First-principles data

When VZrO4 (P2/c) is calculated with r2SCANh, the band gap calculated with the r2SCANh hybrid functional is 2.16 eV and the offset of the lowest direct bandgap above the fundamental bandgap with the r2SCANh hybrid functional is 0.07 eV.
We ran PBEsol on TiLaGe (P4/nmm) (remark: the magnetic order is undecided) and found that its total magnetic moment per atom is 0.06 Bohr magnetons per atom.
We ran r2SCAN+rVV10 on the (001) surface plane of GaSbTe (Pnma) and found that its ionization potential is 5.17 eV.
We ran HSE06 on TcCu2I6 (R-3) and found that its calculated electronic band gap is 1.25 eV.
When ZnRh2O4 (zinc rhodium oxide) (Fd-3m) is calculated with r2SCAN, the shear modulus of elasticity is 63 GPa and the Young's modulus E is 171 GPa.
We ran r2SCAN+rVV10 on SnZrTe4 (Cmc21) and found that its formation energy per atom is -0.64 eV atom⁻¹.
We ran r2SCAN on Cd4PtPd15 (P4/mmm) and found that its formation energy per atom is -0.23 eV atom⁻¹.
We ran the RPA on formation and cohesion (on r2SCAN's orbitals) on CoFeVSi (F-43m) (remark: from ferromagnetic hcp Co) and found that its formation energy from exact exchange plus RPA correlation (EXX+RPA) is -0.336 eV atom⁻¹.